At the DFT (r2SCAN) level, Ga<sub>4</sub>RhRu<sub>3</sub> [Pmmm] shows a Ru 4d projected DOS at the Fermi level (states/eV per Ru atom) of 1.54, a Rh 4d projected DOS at the Fermi level (states/eV per Rh atom) of 0.48, a Ga 4s projected DOS at the Fermi level (states/eV per Ga atom) of 0.016 and a Ga 4p projected DOS at the Fermi level (states/eV per Ga atom) of 0.12.
At the r2SCAN+rVV10 level, Cl<sub>6</sub>KRbTc [P-31c] shows an electron effective mass of 28.00 m_e.
At the DFT (r2SCAN) level, Rh<sub>4</sub>SnZr<sub>3</sub> [Pm] shows a plasma frequency of 2.60 eV, a square root of the mean-square Fermi velocity of 3.05 ×10⁵ m/s, a ρλ of 23.5 ×10⁻¹⁶ Ω m², a ħω_p,min of 2.37 eV, a highest plasma frequency ω<sub>p</sub> in any direction of 2.74 eV and a resistivity × MFP along the best axis of 21.1 ×10⁻¹⁶ Ω m².
According to hybrid DFT (HSE06), K<sub>2</sub>NbO<sub>6</sub>Ta [P4mm] has a calculated energy gap of 3.20 eV. Measurements on KTa0.5Nb0.5O3 (alloy) find a band gap of 3.6 eV.
According to r2SCAN+U, Cl<sub>6</sub>LiNpPb [P-31c] has an atomic volume of 28.2 Å³ per atom.
According to DFT (r2SCAN), rhombohedral FGdO has a m<sub>e</sub>* (DOS) of 15 m_e, an electron effective density of states (Nc) at 300 K of 1.4e+21 cm⁻³, an energy separation to the next conduction band of the same spin of 0.15 eV, an effective mass of a hole (m*<sub>h</sub>) of 3.2 m_e, a valence band DOS mass of 9.0 m_e and an effective density of states in the valence band at 300 K of 6.8e+20 cm⁻³.
At the DFT (r2SCAN) level, Co<sub>2</sub>Te<sub>2</sub>Y<sub>7</sub> [Imm2] shows a compression modulus of 58 GPa.
According to DFT (r2SCAN), Pt<sub>3</sub>Rh<sub>2</sub> [I4/mmm] has a Rh 4d orbital occupancy per atom of 8.1, an E<sub>F</sub>-referenced center of mass of the occupied Rh 4d partial DOS of -2.91 eV, a Pt 5d orbital occupancy per atom of 8.9 and an E<sub>F</sub>-referenced center of mass of the occupied Pt 5d partial DOS of -3.69 eV.
According to r2SCAN+rVV10, Cu<sub>2</sub>ScTe<sub>3</sub> [P2<sub>1</sub>/m] has an ε″ (interband, 0.5 eV) of 21, an ε″ (interband, 0.75 eV) of 11, an ε″ (interband, 1 eV) of 4.9, an ε″ (interband, 1.25 eV) of 3.3, an ε″ (interband, 1.5 eV) of 2.7 and an ε″ (interband, 2 eV) of 3.3.
According to DFT (r2SCAN), MgRh<sub>6</sub>Y<sub>5</sub> [Immm] has an ε″ (interband, 3 eV) of 8.9 and an ε″ (interband, 5 eV) of 11.
According to r2SCAN + SOC, F<sub>2</sub>O<sub>6</sub>P<sub>2</sub>Ti [P-3m1] has a VB spin splitting of 0.00 meV, a spin-splitting coefficient α<sub>VB</sub> of 0.00 eV Å, a spin-splitting energy ΔE (CB) of 0.00 meV and a conduction-band spin-splitting coefficient α of 0.00 eV Å.
According to r2SCAN+rVV10, BiN2F3 [P21/m] has an electron effective mass of 1.80 m_e.
At the DFT (r2SCAN) level, Co<sub>2</sub>IrNiSe<sub>8</sub> [P2/m] shows a Ni spin moment magnitude (with SOC) of 1.12 μ_B, a Co spin moment magnitude (with SOC) of 1.42 μ_B and a total spin magnetic moment with spin-orbit coupling of 1.21 μB per formula unit.
At the DFT (r2SCAN) level, CaCdF<sub>6</sub>Sn [P312] shows an electron effective mass of 0.78 m_e.
At the DFT (r2SCAN) level, Ca<sub>2</sub>Ge<sub>3</sub>Zn<sub>5</sub> [P-4m2] shows a DOS at E<sub>F</sub> of 0.33 per eV per atom.
According to r2SCAN+rVV10, BrI<sub>3</sub>Pb<sub>3</sub>S [P2<sub>1</sub>/m] has a K/G of 2.23, a longitudinal sound velocity of 2.34 km s⁻¹, a shear sound velocity of 1.24 km s⁻¹, a Debye velocity of 1.39 km s⁻¹, a Debye temp. of 127 K and a theoretical minimum κ<sub>L</sub> of 0.25 W/mK.
At the DFT (r2SCAN) level, CoIr<sub>5</sub>Sc<sub>6</sub> [Cmmm] shows a resistivity–mean free path product along the worst axis of 28.9 ×10⁻¹⁶ Ω m² and a spin polarization of the current of 2 %.
At the r2SCAN + SOC level, Sc3Co2Cd [P4/mmm] shows a m<sub>L</sub>(Co) with spins along the c direction of 0.043 μ_B and a m<sub>orb</sub>(Co) for M ∥ a of 0.043 μ_B.
At the DFT (r2SCAN) level, Co<sub>5</sub>Y<sub>4</sub>Zr [P4/mmm] shows a DOS at E<sub>F</sub> of 0.43 per eV per atom.
According to DFT (r2SCAN), Ru2NbSn [I4/mmm] has a D(E<sub>F</sub>) with spin-orbit interaction of 0.50 per eV per atom.
At the DFT (r2SCAN) level, CaCuNi<sub>2</sub> [R3m] shows a magnitude of C<sub>Q</sub>(Cu) of 29.6 MHz and a Cu NQR frequency ν<sub>NQR</sub> (highest line) of 14.8 MHz.
At the r2SCAN+rVV10 level, CeRbSe<sub>3</sub>Zn [Cmcm] shows a total magnetic moment per atom of 0.17 Bohr magnetons per atom.
At the hybrid DFT (HSE06) level, Al<sub>2</sub>CrO<sub>5</sub> [C2/c] shows a calculated energy gap of 2.12 eV.
At the r2SCAN shifted to the HSE06 gap level, La<sub>3</sub>O<sub>4</sub>Se<sub>3</sub>Yb [Amm2] shows a real part of the refractive index for E ∥ a at 589 nm of 2.15, a refractive index for 589 nm light polarised parallel to the b-axis of 2.00 and a refractive index along the c axis at 589 nm of 1.80.